When tetragonal Ga₅W₂ (P4/mbm) is calculated with PBEsol, the cell volume per atom is 15.9 Å³ per atom.